DFT results

| Crystal | Space group | Functional | Result |
|---|---|---|---|
| SbNOF8 | P1, No. 1 | DFT-r2SCAN | atomic volume 13.6 Å³ per atom |
| Sc3NiH4 | P4/mmm | DFT-r2SCAN | atomic volume 10.7 Å³ per atom |
| epsilon-Cu3Sn | Pmmn | linear response in r2SCAN | EPC constant λ calculated with r2SCAN 0.28 |
| CeZr2GeO8 | I-42m, No. 121 | DFT-HSE06 | theoretical band gap 3.49 eV |